Calculated properties

Ga3B5N6Sb2 (#6), at 5 GPa
functional: PBEsol
calculated band gap: 0.0 eV

Mo2TiS8 (#164), at 3 GPa
functional: GFN1-xTB (tight binding)
remark: doubtful: it relaxed to a cell whose proportions differ from the given one's by over 8%
calculated band gap: 0.5 eV

BaFeTeO6 (P312)
functional: rSCAN
calculated band gap: 0.8 eV

BiIn (#129), -1% uniaxial strain along [110]
functional: r2SCAN
calculated band gap: 0.0 eV